DFT results

compound	symmetry	functional	B0 [GPa]
Cs5O8Sc4	Cmmm, orthorhombic	r2SCAN+rVV10	12